the aqueous cleavage of the Ti-N bond of Ti(NH2)3-NHTi(NH2)3 (a cluster model of a nitrogen-rich nitride of Ti) by OH⁻ (hydrolysis in 1 M etchant with 3 extra explicit solvent waters) was studied in ωB97M-V/SMD//B3LYP-D4 (remark: this method missed its lab check; includes the metal's uptake of water; the metal may hold too few waters; forms with a further bridge, which can be much lower, were left out), where its G(reactant complex) − G(separated reactants) at 25 °C equals -312.5 kJ/mol, its ΔG‡ (Ti–N cleavage, 25 °C, vs. separated reactants) equals -281.3 kJ/mol and its ΔG$_{PC}$ relative to isolated reactants (T = 25 °C) equals -298.8 kJ/mol.
The reaction 1/2 H2(g) → H(surface) on H-adsorbed Al(111) (θ = 1.2 H/nm², initially adsorbate-free surface) (0.83 nm^2 surface supercell) was studied in r2SCAN+rVV10 (remark: this method missed its lab check), where its ΔE$_{r}$ averaged over coverage from 0 to this value equals 0.19 eV.
gaseous Si(allyl)Me2 (name: (allyl)dimethylsilicon) was studied in ωB97M-V//ωB97X-D3(BJ) (remark: not checked against measurements), where its AIE equals 5.86 eV.
Within r2SCAN with HSE06 band edges, a copper atom occupying a strontium lattice site ($\mathrm{Cu_{Sr}}$) in cubic perovskite strontium titanate (using elemental reference phases for the atomic chemical potentials) (remark: not checked against measurements) is found to have a formation energy ΔE$_{f}$ with the Fermi level at the center of the bandgap of 6.88 eV and a favoured charge state with the Fermi energy at the middle of the band gap of 0.00 e.
Mg on Pb's site in PbZrO3 (space group Pbam) (on the 4g site with 4 O neighbours at a mean 2.50 Å, with the pure elements as reservoirs) was studied in rev-vdW-DF2 with HSE06 band edges (remark: not checked against measurements), where its formation energy ΔE$_{f}$ with the Fermi level at the center of the bandgap equals -2.08 eV and its favoured charge state with the Fermi energy at the middle of the band gap equals 0.00 e.
Within HSE06 + transition-state theory with r2SCAN prefactors, V_O in amorphous In-Ga-Zn-O (In:Ga:Zn = 4:1:1 at. ratio) (174-atom supercell, sample 3) (remark: a learned potential made the glass; not checked against measurements) is found to have a lg(D / cm² s⁻¹) at 100 °C, Fermi level at E$_{C}$, with trapping at charge 0 of -15.9, a lg(D / cm² s⁻¹) at 200 °C, Fermi level at E$_{C}$, with trapping at charge 0 of -13.0, a lg(D / cm² s⁻¹) at 300 °C, Fermi level at E$_{C}$, with trapping at charge 0 of -11.1 and a lg(D / cm² s⁻¹) at 400 °C, Fermi level at E$_{C}$, with trapping at charge 0 of -9.9.
Within GGA-PBEsol, atomic chlorine adsorbed on the (0001) surface of hexagonal ruthenium (space group #194) (unreconstructed, with the A step (close-packed, with a square microfacet), on the vicinal (01-19) surface with terraces 10.5 Å wide on average, between A and B steps in turn, one Cl per 8.1 Å of step, with Cl at the step, in an fcc hollow, bonded to 1 Ru of the step's foot and 2 Ru of the terrace) (remark: not checked against measurements; on a coarse k-mesh; may be a saddle) is found to have a relative energy (lowest-energy step site set to zero) of 0.46 eV.
Within harmonic free energies on r2SCAN+rVV10//rev-vdW-DF2, an adlayer of atomic I on Ni/Si-terminated NiSi(010) (axes b < a < c) (1.16 nm² cell) (remark: not checked against measurements; rough, and ignores reactions) is found to have an equilibrium coverage at 300 °C and 10 Pa I2 of 6.1 per nm² and an equilibrium coverage at 400 °C and 10 Pa I2 of 6.1 per nm².
Within r2SCAN+rVV10, one W adatom on 0.25 ML S/Cu(111) (remark: the added element's arrangement is assumed) is found to have a d(ad–S), shortest, most stable site of 2.24 angstrom, an adatom height at the lowest-energy site, relative to the outermost atom of the clean surface of 0.22 angstrom, a q$_{Bader}$ at the most stable adsorption site of 1.43 e and a magnitude of the Hirshfeld atomic spin population N↑ − N↓ of the adatom at the minimum-energy site of 0.00 μ_B.
F on O's site next to interstitial H in theta-Al2O3 (space group C2/m) (charge 0, at a 3-fold site of O, C1 symmetry, local vibrational mode: the 2nd highest of 3) was studied in RPBE at r2SCAN's lattice, where its harmonic vibrational wavenumber equals 1686 cm⁻¹.
Within r²SCAN, an In atom (bonded to 6 O; to 5 O without the defect; 2.90 Å from the defect) at interstitial H (charge -1; as a hydroxyl; nearest metals Zn at 2.4 Å, Ga at 2.9 Å, In at 2.9 Å, In at 2.9 Å and In at 3.0 Å) in amorphous In-Ga-Zn-O (In:Ga:Zn = 2:1:1) (remark: not checked against measurements; a learned potential made the glass; it may ionize in a larger cell; metals trap two of the electrons, and in HSE06 such forms are almost never as stable as charge +1; without the cell's charged background, about 0.2 eV higher per unit of positive charge; with the core hole its sign may differ) is found to have an initial-state contribution to the In 1s binding energy shift from the average over In atoms in the defect-free film of -0.02 eV and an initial-state In 1s core-level shift (CLS) from the same atom's binding energy in the pristine structure of -0.16 eV.
Within r²SCAN, a Zn atom (bonded to 4 O; 3.93 Å from the defect) at an O vacancy holding two H (charge 0; as two H on metals; the missing O was bonded to 1 In and 2 Ga; nearest metals Ga at 2.0 Å, Ga at 2.0 Å, In at 2.4 Å, Zn at 2.9 Å and Zn at 3.0 Å) in amorphous InGaZnO4 (remark: such values missed their lab check; a learned potential made the glass) is found to have a C_Q(⁶⁷Zn) of 27.8 MHz and a η$_{Q}$ of 0.67.